Simulation summary

formula	space group	case	method	remark	result
one added water molecule (whole or as two hydroxyls) in amorphous Ga-Zn oxide (Ga:Zn = 5:1)	-	charge 0, as two hydroxyls, with O bonded to Ga at 1.90 Å, Ga at 1.93 Å, Zn at 2.18 Å, and O bonded to Ga at 1.89 Å	r²SCAN	a learned potential made the glass	harmonic wavenumber of the highest localised defect vibration (host immobilised) 3795 1/cm; average Bader charge of those O atoms -1.29 e
wurtzite BeO	P63mc	N on O's site	r2SCAN with HSE06 band edges	a charge may not be stable; an unsure finite-size correction; the carriers may be the host's own; the host's gap may be too narrow; this method missed its lab check	(+4/+3) thermodynamic transition level above the valence band edge 0.09 eV; (+4/+3) thermodynamic transition level below the conduction band edge 9.48 eV
wurtzite-type AlN containing Hf at 12.5% of cation sites and charge-balancing cation vacancies at 4.17% of cation sites	-	stress-free, one quasi-random Al40Hf6N48 cell	LDA	-	stiffened longitudinal acoustic velocity along c 8.16 km s⁻¹
bare NiSi(010), in the setting Pnma, whose b is the shortest axis	-	C atom (in CH3; bonded to 3 H, and to Si of the surface; 1.9 Å above the adsorbate-free surface's top heavy atom) of reacted GaMe3 (split into CH3Ga (on Ni and Si) and 2 × CH3 (on Si)), coverage 0.89 per nm²	PBEsol ΔSCF on r2SCAN+rVV10 geometries	its lab check passed, but had no case like this; the thin slab distorts; the surface is metastable, as it has a lower form; other products may be lower	binding energy E<sub>b</sub> of the carbon 1s level with respect to the Fermi energy after calibration to one experimental line 283.56 eV
F atom adsorbed on the Al-terminated RuAl(100) surface	-	-	RPBE//rev-vdW-DF2	the same calculation in rev-vdW-DF2 missed its lab check on binding energies	harmonic Gibbs free energy of adsorption at 10 Pa and 200 °C -4.56 eV; harmonic Gibbs free energy of adsorption at 10 Pa and 300 °C -4.36 eV; harmonic Gibbs free energy of adsorption at 10 Pa and 400 °C -4.16 eV
wolfram	Im-3m, #229	S_W at the (112) CTB	RPBE on r2SCAN geometries	not checked against measurements; the reference site may not be converged; a lower structure may be missing	segregation energy at the site closest to the fault plane (negative = bound) -0.121 eV; segregation energy at the lowest-energy site near the fault (negative = bound) -0.590 eV
zincite (zinc(II) oxide)	-	Br-on-O substitution, charge +1	r²SCAN	such values missed their lab check, which had only other elements	Zn 2p binding energy shift from the defect-free crystal in the initial-state approximation, for one atom 2.5 Å from the defect centre (lower value of 2 site types at this distance) 1.02 eV; mean Zn 2p BE shift vs. defect-free bulk in the initial-state approximation (3 atoms 2.5 Å from the defect centre, higher-valued of 2 groups at this distance) 1.18 eV; Zn 2p XPS binding energy shift from the pristine host (initial-state approximation, one atom 3.3 Å away from the defect center) 0.47 eV
baddeleyite-type hafnium dioxide	-	Ti interstitial, charge +3, spin 1/2, about C1 symmetry, nucleus: Hf with 7 O at 2.00 to 2.29 Å, 3.17 Å from the atom with the most spin	r2SCAN on HSE06 geometries	hardly checked against measurements for such a metal; the isotropic part lacks core polarization	¹⁷⁷Hf Fermi contact hyperfine interaction 10.3 MHz; axial hyperfine constant b of hafnium-177 with A∥ = a + 2b 0.42 MHz
gaseous RuH(OSiH3)(C2H5)Cp(CO)	-	-	ωB97X-D3(BJ)	a species has a lower, rearranged form	magnitude of the dipole moment 5.38 D
amorphous InGaZnO<sub>4</sub>	-	O atom (neighbours Zn at 1.93 Å (which has 4 O), Ga at 1.96 Å (4 O), Zn at 2.01 Å (5 O), In at 2.21 Å (6 O); 2.51 Å from the defect) at interstitial H (charge -1; as H on metal; nearest metals Ga at 1.7 Å, Zn at 1.7 Å, Zn at 2.8 Å, Ga at 3.1 Å and Zn at 3.2 Å)	r²SCAN	not checked against measurements; a learned potential made the glass; usually not the lowest form at this charge; without the cell's charged background, about 0.2 eV higher per unit of positive charge; with the core hole its sign may differ	O 1s binding energy shift without final-state effects, relative to the O average in the defect-free film -0.42 eV; initial-state oxygen 1s core-electron binding energy minus that of the same atom without the defect -0.43 eV
the gas-phase dissociation NbO2Cl⁻ → NbOCl + O⁻	-	-	ωB97M-V//ωB97X-D3(BJ)	not checked against measurements; unsure, as CCSD(T) disagrees	ΔE of dissociation at 0 K 7.57 eV
isolated system of one neutral krypton atom and one neutral xenon atom	-	lowest electronic state found, classical scattering by the repulsive part of the potential, Xe striking Kr at rest, by laboratory energy	scalar-relativistic r2SCAN	this method missed its lab check on noble gases' repulsion below 80 eV	nuclear stopping cross section at 257 eV 738 eV Å²; nuclear stopping cross section at 770 eV 1290 eV Å²; nuclear stopping cross section at 2567 eV 2280 eV Å²; nuclear stopping cross section at 7700 eV 3560 eV Å²
F⁻-mediated splitting of Ge(SiH<sub>3</sub>)(OH)<sub>2</sub>-SiH<sub>3</sub> (SiGe model cluster) at its Ge–Si bond under aqueous conditions	-	6 further explicit waters, etchant at 1 mol/L, direct path with no adduct	ωB97M-V/SMD//B3LYP-D4	this method missed its lab check; ωB97M-V's barriers for Ge and SiGe are far above those from measured etch rates	in vacuo electronic energy contribution to the free energy of activation at 25 °C -9.0 kJ/mol; continuum solvation term of the activation Gibbs energy ΔG‡ at 25 °C 72.4 kJ/mol; ΔZPE term of the free-energy barrier ΔG‡ at 25 °C 2.2 kJ/mol; thermal contribution to the activation enthalpy (excluding zero-point energy) at 25 °C 0.5 kJ/mol; entropic component of the activation free energy (−TΔS, 25 °C) 53.8 kJ/mol
aqueous cleavage of the Si-O bond of Si(OSi(OH)3)2F-OSi(OH)3 (a cluster model of SiO2) by F⁻	-	3 further explicit waters, etchant at 1 mol/L, associative path	LC-ωPBE-D3(BJ)/SMD//B3LYP-D4	this method missed its lab check; the change with temperature is unreliable	base-10 logarithm of the per-bond Eyring rate in s⁻¹ at 80 °C and an etchant concentration of 1 mol L⁻¹ 1.6
bare Si(100) in the p(2×2) buckled-dimer reconstruction	-	reaction Si2H6 → SiH2(SiH3)* + H*, 1.18 nm² cell	r2SCAN+rVV10	-	Si-Si separation at the saddle point (bond formed in the reaction) 2.97 angstrom; H–Si separation at the saddle point for the bond that forms 1.85 angstrom; Si–H separation at the saddle point for the bond that breaks 1.62 angstrom; lower bound on the magnitude of the imaginary vibrational frequency at the transition state 86 1/cm; ZPE contribution to the energy of the transition state measured from the separated reactants -0.02 eV
bare TiN(100)	-	reaction MoO2Cl2 → MoO2Cl* + Cl* at a full inhibitor layer of hexamethyldisilazane (bound by SiMe3(NHSiMe3) → Si2C6H18N* + ½ H2; 1.7 per nm²), less one molecule per cell,, 1.78 nm² cell, gas at 10 Pa	transition-state theory on rev-vdW-DF2//r2SCAN+rVV10	not checked against measurements; its electronic state is in doubt; the product can fall back, so it assumes a further step that takes 1 s; with estimated vibrations	log10 of the site-normalized net reaction rate in s⁻¹ at 250 °C, with competing channels neglected -4.0; log10 of the site-normalized net reaction rate in s⁻¹ at 400 °C, with competing channels neglected -2.9; log10 of the site-normalized net reaction rate in s⁻¹ at 550 °C, with competing channels neglected -2.2
reaction SiH<sub>2</sub>(OH)-Si(OH)<sub>3</sub> + HF (Si-Si cleavage, aqueous, Si cluster model)	-	3 further explicit waters, etchant at 1 mol/L, associative path	DLPNO-CCSD(T)/CBS//B3LYP-D4 plus ωB97M-V/SMD solvation	this method missed its lab check; the change with temperature is unreliable	base-10 logarithm of the per-bond Eyring rate in s⁻¹ at 80 °C and an etchant concentration of 1 mol L⁻¹ -3.1
amorphous SiBCN network in which 8% of the atoms are hydrogen (simulation cell Si<sub>28</sub>B<sub>24</sub>N<sub>54</sub>C<sub>8</sub>H<sub>10</sub>)	-	reaction Si-N + H2O → Si-OH + H-N of one molecule with one Si-N bond, at one 1.84 Å bond picked for a low transition state, with the attacked Si bonded to 4 N, and the leaving N to 3 Si at angles of 108° and 129° to the bond, at the transition state	r2SCAN+rVV10	the glass is a bond-switching model	Bader effective charge of the Si being attacked 3.03 e; Bader charge of the leaving nitrogen -2.18 e; QTAIM charge of the molecule's O atom -1.38 e; QTAIM charge of the transferred H atom 0.66 e
gas-phase reaction Al(dmap)Cl2 → AlHCl2 + CH3N(CH3)CH2C(CH3)O	-	dmap: 1-dimethylamino-2-propoxide	rev-vdW-DF2//PBE0-D3(BJ)	not checked against measurements	ΔH<sub>r</sub>(T = 298 K) 291.0 kJ/mol
gaseous SiH3SiH	-	name: silylsilylene	PBE0-D3(BJ)//ωB97X-D3(BJ)	not checked against measurements	electron affinity (vertical) 1.62 eV; adiabatic electron affinity (EA_a) 1.76 eV; anion VDE 1.83 eV
amorphous Al<sub>2</sub>O<sub>3</sub> with 7.2 OH/nm²	-	W(CO)6 adsorbed, 1.11 nm² cell, gas at 10 Pa	transition-state theory on ωB97M-V//r2SCAN+rVV10	not checked against measurements; includes a surface proton's move; one patch of a glass that a learned potential made; the slab has a lower form	log10 of the fractional coverage of physisorbed or chemisorbed intact molecules in equilibrium with the gas at 250 °C, not counting reactions -6.1
zirconium mononitride	Fm-3m, #225	freestanding [111]-oriented nanowire, 0.62 nm in diameter,, 20 atoms per repeat, as Zr10N10	r²SCAN	magnetic here, unlike the bulk, perhaps spuriously	maximum magnetic moment per atomic site 0.32 μ_B; algebraically smallest magnetic moment on any atom (largest moment defined as positive) -0.11 μ_B; sum of local magnetic moments per 20-atom cell 0.66 μ_B
non-crystalline In–Ga–Zn oxide with [In]:[Ga]:[Zn] = 1:3:2	-	Zn atom (neighbours O at 1.89, 1.90, 2.12 and 2.19 Å; nearest metal Ga at 2.87 Å; 3.87 Å from the defect) at an O vacancy (charge +1; the missing O was bonded to 2 Ga and 1 Zn; nearest metals Ga at 1.9 Å, Ga at 1.9 Å, Zn at 2.8 Å, Ga at 3.2 Å and Ga at 3.3 Å)	r²SCAN	a learned potential made the glass; this form is never the stable one in HSE06	site-projected s spin magnetisation (PAW sphere) -0.001 electrons; p contribution to the atom's net spin in its projector augmented-wave (PAW) sphere -0.001 electrons; d-projected spin population within the atomic PAW sphere 0.001 electrons
reaction Ru(CH3NC(CH2)NCH3)(Me-amd)* → Ru(Me-amd)* + CH3NC(CH2)NCH3* on Ru(10-11)	-	Me-amd: N,N'-dimethylacetamidinate	RPBE//rev-vdW-DF2	no saddle was found on the path	ΔE<sub>max</sub> of the proposed path vs. adsorbed reactant 1.90 eV
monoclinic (P21/c) HfO2 with Al on 12.5% of the cation sites and compensating vacancies on 3.12% of the O sites	-	clamped to the polar phase's (111) plane at -2% biaxial strain, in its own lowest orientation, one quasi-random Hf28Al4O62 cell	GGA-PBEsol	not checked against measurements	shortest edge length of the pseudo-cubic unit cell 5.017 angstrom; intermediate pseudocubic lattice parameter 5.085 angstrom; longest pseudocubic lattice parameter 5.304 angstrom
overlayer of CHC on Al-terminated Al<sub>3</sub>Ta(110)	-	1.4 nm² cell	RPBE//rev-vdW-DF2	not checked against measurements; the surface itself rearranges; may be far too high, as forms that rebuild the surface were set aside	mean energy of formation per adsorbate from CH<sub>4</sub>(g) and H<sub>2</sub>(g) at 10.8 per nm² 4.29 eV
isolated W atom on defective free-standing ML 1T-TiS<sub>2</sub> (one V_S, upper S sublayer)	-	at its deepest site	r2SCAN+rVV10	-	z (mid-plane of the sheet = 0) -0.05 angstrom; Bader charge on the W atom 1.42 e; shortest W–S distance d<sub>min</sub> 2.31 angstrom; shortest W–Ti distance d<sub>min</sub> 2.69 angstrom
ZB indium(III) phosphide	-	Cu-on-In substitution, charge -2, no free-carrier scattering, 1e20 defects/cm³, 300 K, relaxation-time approximation	r2SCAN + T-matrix and Boltzmann transport	this method missed its lab check on dopants that give free carriers; the defect's scattering is probably a little low; the change in the bonds probably reaches beyond the atoms calculated	ν at 50% cumulative κ<sub>L</sub> 1.3 THz; phonon mean free path at 50% cumulative thermal conductivity 540 nm
SiMe2(NMe2)2 adsorbed on Si0.5Ge0.5(100), with OH on each dimer's Si and H on its Ge, on alternate sides of the row	-	coverage 0.82 per nm², intact	r2SCAN+rVV10	one random arrangement of the alloy	shortest H-bond distance r(H···N), surface O-H donor 1.62 angstrom; largest Si-N bond length change, adsorbed minus free molecule 0.048 angstrom; largest C-N bond length change, adsorbed minus free molecule 0.019 angstrom
interstitial H near the interface of Al2O3 on GaN(0001)	-	3.7 Å into the amorphous Al2O3 from interface 1, the Ga face, (0001), of GaN against Al2O3, bonded to 1 O at charge +1, bonded to 1 Al at charge -1, Fermi level at the VBM of GaN, against H2 molecules	HSE06	one site in one model; its depth differs with its charge; not checked against measurements	ΔE<sub>f</sub>, charge state +1 -2.19 eV
gas-phase reaction LuF3 → LuF2 + F	-	-	ωB97M(2)//PBE0-D3(BJ)	not checked against measurements	ΔH<sub>diss</sub>(298 K) of the bond 608.7 kJ/mol
loss of one H atom from adsorbed SiH<sub>2</sub>F<sub>2</sub> to the Mo(110) surface, leaving SiHF<sub>2</sub>* and H*	-	-	harmonic transition-state theory on r2SCAN+rVV10//rev-vdW-DF2	the same calculation in rev-vdW-DF2 missed its lab check on barriers; it probably has a faster way to split	log10 k<sub>f</sub>(200 °C) in s⁻¹ 12.9; log10 k<sub>f</sub>(300 °C) in s⁻¹ 12.9; log10 k<sub>f</sub>(400 °C) in s⁻¹ 12.9; log10 k<sub>b</sub> (s⁻¹ per site, unit coverages) at 300 °C 10.6; log10 of the reaction probability per incident gas molecule at 300 °C 0.0